Crystal  Space group  Functional  Average on-site force constant of Y [N/m]  Average on-site force constant of P [N/m]  Average on-site force constant of O [N/m]
YP3O9  C2221  r2SCAN  206  1048  397